Computed values

## Si: the Si(001) surface with 1 B, 1 Cl and 4 H added, structure 0e9c39
PBEsol results
energy from the start: -4.10 eV